Simulation summary

Calculations on the reaction Ru(C6H6)(tmm)* + O* → Ru(cyclo[CCHCHCHCHCH])(tmm)* + OH* on Ru(0001) (tmm: trimethylenemethane) with rev-vdW-DF2 (remark: this method missed its lab check) yield an activation barrier from the separately adsorbed reactants of 1.54 eV.